First-principles data

According to DFT-r2SCAN, the cadmium zinc tin oxide CdZn$_{3}$SnO$_{6}$ (R3m) has a mean atomic volume of 12.7 Å^3/atom.

According to rVV10, C$_{10}$H$_{5}$ClO$_{3}$ (P-1) (under 2 GPa pressure) has an average electron effective mass of 4.06 mₑ.

At the DFT-PBEsol level, the tungsten titanium molybdenum carbide WTi$_{2}$Mo$_{2}$C$_{5}$ (R3m) (-3.6% biaxial strain parallel to (0001), zero out-of-plane strain) shows an average DOS within approximately ±0.2 eV of the Fermi level of 0.414 states/eV per atom, a strain-induced change in total energy of 66.75 meV/atom and a mean in-plane normal stress in the tension-positive convention of -31.81 GPa.

According to DFT-r2SCAN, ZrIr$_{7}$ intermetallic (Fm-3m) (-1% strain applied along the [110] axis) has a crystal density of 20.16 g cm⁻³, an average nearest-neighbor distance of 2.733 Å, a minimum first-shell distance around Zr of 2.733 Å, a distance from zirconium to the furthest atom in its first coordination sphere of 2.763 Å and a mean transverse normal strain of 0.239 %.